B2 cobalt aluminide, (111) plane strained biaxially by +2%
functional: HSE03
DOS near E_F (about ±0.2 eV): 0.237 states/eV per atom
Fermi velocity averaged over the Fermi surface: 3.301 10⁵ m/s
strain energy per atom: 12.69 meV per atom
average in-plane normal stress (+ tensile, − compressive): 8.806 GPa

ordered MoSe0.5Te1.5 (space group #6), under uniaxial strain of +3% in the [100] direction
functional: vdW-DF2
DOS near E_F (about ±0.2 eV): 0.388 states/eV per atom
strain energy per atom: 7.158 meV per atom
applied uniaxial stress (σ > 0 for tension): 2.602 GPa

Ti2In (space group Cmcm), -2.25% biaxial strain in the (001) plane, other dimensions held
functional: r²SCAN+SOC
DOS near E_F (about ±0.2 eV): 0.798 states/eV per atom
strain energy per atom: 17.40 meV per atom
average in-plane normal stress (+ tensile, − compressive): -7.223 GPa

CuMgZnZr (space group #216)
functional: WC
DOS near E_F (about ±0.2 eV): 0.418 states/eV per atom
Fermi velocity averaged over the Fermi surface: 5.911 10⁵ m/s